When the surface step Al(CH₃)₃Cl* + RuCl(CO)₃* → Ru(CH₃)Cl(CO)₃* + Al(CH₃)₂Cl* on the aluminum-terminated (100) face of RuAl is calculated with harmonic transition-state theory on r2SCAN+rVV10//rev-vdW-DF2 (remark: the same calculation in rev-vdW-DF2 missed its lab check on barriers; an adsorbate has partly split), the log10 of the forward rate coefficient in s⁻¹ per surface site at 200 °C, for unit coverages of the reactants is -0.8, the log10 of the forward rate coefficient in s⁻¹ per surface site at 300 °C, for unit coverages of the reactants is 1.7 and the log10 of the forward rate coefficient in s⁻¹ per surface site at 400 °C, for unit coverages of the reactants is 3.5. We ran harmonic transition-state theory on optB88-vdW//rev-vdW-DF2 on the reaction Ni(acac)* → Ni(CH3C(O)CC(CH3)O)* + H* on Al/Ni-terminated NiAl(110) (acac: acetylacetonate) (remark: the same calculation in rev-vdW-DF2 missed its lab check on barriers; the barrier may be too low, as DFT didn't follow the whole path) and found that its log10(k_f/s⁻¹) at 200 °C is 2.7, its log10(k_f/s⁻¹) at 300 °C is 4.5, its log10(k_f/s⁻¹) at 400 °C is 5.8 and its log10 of the reverse rate constant in s⁻¹ at 300 °C, per site at unit coverages is 5.2. When the fragmentation of surface-bound Ni(CO)₂ into Ni(CO) and CO adsorbates on NiSi(010) (Ni and Si in the terminating layer, unit cell edges b < a < c) is calculated with harmonic transition-state theory on optB88-vdW//rev-vdW-DF2 (remark: the same calculation in rev-vdW-DF2 missed its lab check on barriers), the log10(k_f/s⁻¹) at 200 °C is 12.2, the log10(k_f/s⁻¹) at 300 °C is 12.3, the log10(k_f/s⁻¹) at 400 °C is 12.3 and the log10 of the reverse rate constant in s⁻¹ at 300 °C, per site at unit coverages is 9.6. We ran harmonic transition-state theory on r2SCAN+rVV10//rev-vdW-DF2 on the surface step CH₃NCCH* + O* → CH₂NCCH* + OH* on the (10-11) face of ruthenium (remark: the same calculation in rev-vdW-DF2 missed its lab check on barriers) and found that its log10 of the forward rate coefficient in s⁻¹ per surface site at 200 °C, for unit coverages of the reactants is -4.6, its log10 of the forward rate coefficient in s⁻¹ per surface site at 300 °C, for unit coverages of the reactants is -1.6, its log10 of the forward rate coefficient in s⁻¹ per surface site at 400 °C, for unit coverages of the reactants is 0.5 and its log10 of the reverse rate constant in s⁻¹ at 300 °C, per site at unit coverages is 3.3.